{"formula": "MgHgS2", "sg": "Cm", "case": "(010) surface, 5.7 Å film", "xc": "r2SCAN meta-GGA", "surface energy σ [J/m2]": 0.4}
{"formula": "SrCa₂Al(110) surface", "sg": "P4/mmm", "case": "8.0 Å film", "xc": "vdW-DF3-opt2", "remark": "doubtful: it includes the strain energy of another functional's geometry", "surface energy σ [J/m2]": 0.6}